Simulation summary

At the PBEsol with a finer k-mesh on r²SCAN+rVV10 geometries level, a shorted capacitor of polar (Pca21) Hf0.5Zr0.5O2 (001) between Ta-ended TaN(111) electrodes (8 cation planes thick, ordered alloy, rock-salt TaN strained to fit the film, abrupt single-domain model, polarization counted from cubic fluorite, with 1 O added for each outermost cation at its top interface) (remark: not checked against measurements; an electrode reconstructed) shows an energy difference between the polarities (polarized up minus down) of 0.39 J/m².